Calculated properties

With r2SCAN+rVV10, we obtain for Br4In2OTi [P4mm] a calculated band gap Eg of 0.87 eV.

Calculations on Al3C [P1] with DFT (r2SCAN) yield a V/N of 13.5 Å^3/atom.

With the learned potential PET-OMATPES, at its own relaxed structure and not DFT's, we obtain for GeMnZn [P6_3/mmc] an equilibrium volume predicted by a machine-learned interatomic potential of 15.31 Å^3/atom, a formation energy from a machine learning potential at its own optimized geometries of 0.006 eV per atom and a ΔE_MLIP vs. competing phases (all phases MLIP-relaxed) of 175 meV/atom.

Calculations on AgO5ScTe [P3] with the learned potential PET-MAD, at its own relaxed structure and not DFT's yield an equilibrium volume predicted by a machine-learned interatomic potential of 13.32 Å^3/atom, a formation energy from a machine learning potential at its own optimized geometries of -1.688 eV per atom and a ΔE_MLIP vs. competing phases (all phases MLIP-relaxed) of 104 meV/atom.

Calculations on BePtSe3 [C2/m] with r2SCAN+rVV10 yield a theoretical density of 7.60 g/cm3, an atomisation energy per atom of 4.10 eV per atom and a Fermi-level density of states of 0.031 per eV per atom.

With the learned potential PET-MAD, at its own relaxed structure and not DFT's, we obtain for As3SbZn2 [P2_1/c] an equilibrium volume predicted by a machine-learned interatomic potential of 25.08 Å^3/atom, a formation energy from a machine learning potential at its own optimized geometries of -0.194 eV per atom and a ΔE_MLIP vs. competing phases (all phases MLIP-relaxed) of -6 meV/atom.

Calculations on calcium fluorosilicate (CaSiF6) [Fm-3m] with r2SCAN+rVV10 yield a theoretical density of 2.51 g/cm3, a signed distance to the hull of all other phases (positive above) of 18 meV/atom and an atomisation energy per atom of 5.30 eV per atom. Measurements on CaSiF6 (phase not stated) find a density of 2.66 g/cm³ (291 K).

With r2SCAN+rVV10, we obtain for tellurium disulfide (TeS2) [P-3m1] a ΔEf of 0.09 eV per atom.

Calculations on Mn3S5Zr [C2/m] with r2SCAN+rVV10 yield a ΔEf of -1.32 eV per atom.

With r2SCAN+rVV10, we obtain for Bi2O6ZnZr [Cc] a ΔEf of -2.05 eV per atom.

Calculations on CuIn2LiTe4 [I-4] with hybrid DFT (HSE06) yield a calculated band gap Eg of 1.58 eV.

With r2SCAN+rVV10, we obtain for thallium gallium diselenide (TlGaSe2) [I4/mcm] a compression modulus of 35 GPa.